Simulation summary

## Cs$_{3}$LuCl$_{6}$ [R$\bar{3}$c]
GGA-PBE results
calculated E$_{g}$: 5.14 eV